{"formula": "AgCuYLa", "sg": "P4mm, #99", "xc": "DFT-r2SCAN", "states at the Fermi level per eV per atom of its element (La 5d)": 1.22, "states at the Fermi level per eV per atom of its element (La 4f)": 0.12, "states at the Fermi level per eV per atom of its element (Y 4d)": 0.77, "states at the Fermi level per eV per atom of its element (Cu 3d)": 0.11, "states at the Fermi level per eV per atom of its element (Ag 4d)": 0.056}
{"formula": "CrCoNi", "sg": "Imm2", "xc": "DFT-r2SCAN", "quadrupole coupling size (Co) [MHz]": 47.8, "highest NQR line (Co) [MHz]": 9.64, "field gradient Vzz (Ni) [×10²¹ V/m²]": -1.46, "field gradient's asymmetry (Ni)": 0.12, "quadrupole coupling size (Ni) [MHz]": 5.71, "highest NQR line (Ni) [MHz]": 2.86}
{"formula": "C6H13CdNO9", "sg": "P21, #4", "xc": "r2SCAN+rVV10 shifted to the HSE06 gap", "onset of direct absorption at 1 per μm [eV]": 6.77, "calculated onset above band gap [eV]": 0.36, "onset of direct absorption at 10 per μm [eV]": 7.26, "direct absorption at 589 nm [per μm]": 0.00, "efficiency of an ideal solar cell 0.5 μm thick by direct absorption [%]": 0.0}
{"formula": "NbTiHf2O", "sg": "P4/mmm, #123", "xc": "DFT-r2SCAN", "states at the Fermi level [per eV per atom]": 0.73}
{"formula": "CeLaRb2Te4", "sg": "P2/m, #10", "xc": "r2SCAN+rVV10 shifted to the HSE06 gap", "calculated onset above band gap [eV]": 1.00, "onset of direct absorption at 10 per μm [eV]": 3.68, "direct absorption at 589 nm [per μm]": 0.00, "efficiency of an ideal solar cell 0.5 μm thick by direct absorption [%]": 5.0}
{"formula": "Ta2Sr3O2N4", "sg": "I4/mmm, #139", "xc": "DFT-HSE06", "calculated least direct gap [eV]": 0.20, "calculated band gap with spin-orbit coupling [eV]": 0.19, "calculated least direct gap with spin-orbit coupling [eV]": 0.19}
{"formula": "Ni6CoTa", "sg": "P4/mmm, #123", "xc": "DFT-r2SCAN", "resistivity times mean free path along worst axis [×10⁻¹⁶ Ω m²]": 20.6}
{"formula": "Ga3ZnSc2", "sg": "P3m1, #156", "xc": "DFT-r2SCAN", "volume [Å³/atom]": 17.4}